Computed values

rev-vdW-DF2//r2SCAN+rVV10 run on Si(100)-(2×1), with one H on each dimer atom, carrying the product of Si-H* + MoCl5 → Si-MoCl4* + HCl, reaction MoCl4* + H2 → MoHCl3* + HCl, simulation cell cross-section 1.18 nm² (remark: not checked against measurements) finished: activation barrier from the adsorbed state = 0.89 eV, apparent activation energy relative to the separated reactants = 0.85 eV, ΔEr for forming the adsorbed products from the non-interacting reactants = 0.79 eV, ΔE, separated reactants → separated products = 0.99 eV, energy of desorption of the volatile product = 0.20 eV
RPBE//r2SCAN+rVV10 run on hydroxylated α-cristobalite SiO2(101) with 4.9 single silanols per nm², etch step (*CH2)(*O)2SiF + H(g) → (*O)2SiHF + *CH2• (H• breaking the Si-C back bond, from the Si side; CH2 in place of one of the site's O neighbours), 1.63 nm^2 surface supercell (remark: r2SCAN+rVV10 missed its lab check on barriers; semilocal DFT tends to lower or remove radicals' barriers) finished: activation energy from the adsorbed state = 0.84 eV, ETS relative to the separated reactants = 0.90 eV, backward reaction barrier = 0.18 eV, effective barrier, defined as the largest rise from any state to a later state = 0.90 eV
HSE06-D3(BJ)//r2SCAN+rVV10 run on Si0.5Ge0.5(001)-2×1 with co-adsorbed H on surrounding sites, reaction Si2H6(g) → SiH3* + SiH3* (dissociative adsorption) at the two atoms of one dimer (bare Si and bare Si), periodic surface cell, 2.46 nm² (remark: r2SCAN+rVV10 missed its lab check on barriers; one random arrangement of the alloy) finished: activation energy from the adsorbed state = 0.39 eV, TS energy vs. separated reactants = -0.23 eV, backward reaction barrier = 2.59 eV, energetic span of the reaction path (largest rise from any state to a later one) = 0.39 eV
optB88-vdW//r2SCAN+rVV10 run on clean TiN(100), reaction [C3H7O]* + Ru(EtCp)2 → EtCp* + [C3H7O]Ru(EtCp) (Ru(EtCp)2 = bis(ethylcyclopentadienyl)ruthenium) at a full inhibitor layer of isopropanol (bound by iPrOH → C3H7O* + ½ H2; 5.0 per nm²), simulation cell cross-section 1.78 nm² (remark: not checked against measurements; from a constrained structure, not a true saddle; its electronic state is in doubt) finished: activation barrier from the adsorbed state = 8.93 eV
optB88-vdW//r2SCAN+rVV10 run on β-Si3N4(0001) with 6.0 OH and 6.0 NH per nm², reaction Ru(cymene)(chd) → Ru(cymene)* + chd (Ru(cymene)(chd) = (1,3-cyclohexadiene)(p-cymene)ruthenium), 1.50 nm² cell (remark: r2SCAN+rVV10 missed its lab check on barriers; a lower path may exist; from a constrained structure, not a true saddle; the slab has a lower form) finished: activation barrier from the adsorbed state = 3.14 eV, apparent activation energy relative to the separated reactants = 2.11 eV